Calculated properties

crystal  space group  functional  result
rhombohedral Co1 La6 Pd1 Pt2  No. 146  r²SCAN  ħω_p 2.05 eV; √⟨v_F²⟩ 2.57 ×10⁵ m/s; bulk resistivity × electron mean free path 33.8 ×10⁻¹⁶ Ω m²; smallest principal plasma frequency 1.88 eV; largest principal value of ωp 2.35 eV; resistivity × MFP along the best axis 26.5 ×10⁻¹⁶ Ω m²
tetragonal Au3 Ge4 Rh1 Sr2  No. 115  r²SCAN  CIELAB lightness L* 78; a* 5; yellowness (b*) 11; C* 12